Simulation summary

| compound | functional | remark | thermochemical threshold at 0 K [eV] |
|---|---|---|---|
| LaCl2(AsH3)⁻ formation by electron attachment to gas-phase LaCl3(AsH3) with loss of a neutral chlorine atom | ωB97M-V//ωB97X-D3(BJ) | not checked against measurements; a ground state's spin is unsure | 4.62 |
| electron-impact ion-pair formation from gas-phase OsF3 giving OsF2⁺ and F⁻ | r2SCAN-D4//ωB97X-D3(BJ) | not checked against measurements | 10.61 |
| dissociative electron attachment to gas-phase SCl3 yielding Cl⁻ and SCl2 | B2GP-PLYP-D3(BJ)//ωB97X-D3(BJ) | not checked against measurements | -2.81 |
| the gas-phase dissociative ionization e⁻ + GaCl3(NHMe2) → GaCl2(NHMe2) + Cl⁺ + 2 e⁻ | PBE0-D3(BJ)//ωB97X-D3(BJ) | not checked against measurements | 17.44 |